Calculated properties

[PBEsol] PSSc4Se2 (#10), neutral point defect V(Sc) (next to 2 P, 1 S and 3 Se), 32-atom cell, from the pure elements: defect formation enthalpy ΔH_f = 2.33 eV
[HSE06] K4RuN6O12 (R-3), neutral N vacancy, 46-atom cell, from the pure elements (remark: doubtful: it includes the strain energy of another functional's geometry): defect formation enthalpy ΔH_f = 1.35 eV